* RuZrSr2O6 in C2/m: r2SCAN net moment 0.20 μB per atom
* RuWO4, (100) thin film, ~10 Å slab cut parallel to {110} of the tetragonal parent structure, with Se occupying the outermost O sites: PBE net moment 0.11 μB per atom
* PVO4 in I-4: PBE net moment 0.33 μB per atom
* bcc Fe in Im-3m: PBE+rVV10L net moment 2.16 μB per atom [measured: saturation moment per atom 2.22 μB (ground state)]
* Ag3CuCo4 in P-6m2: WC net moment 0.82 μB per atom
* VW2TiO8 in Cm: r2SCAN net moment 0.11 μB per atom
* VBr3 in R-3, 2D sheet, 2 ML: optB88-vdW net moment 0.50 μB per atom
* CuInSnO4 in Imma: LDA net moment 0.00 μB per atom
* Ti3Ni3O8 in R-3m: PBEsol (remark: doubtful) net moment 0.29 μB per atom
* Cr3AlCd2S8 in R-3m: WC net moment 0.64 μB per atom
* SnMn3 in P6_3/mmc, (0001) surface plane, 4.3 Å thick film: PBE net moment 2.53 μB per atom
* Cu5Co in P2/m: r2SCAN net moment 0.29 μB per atom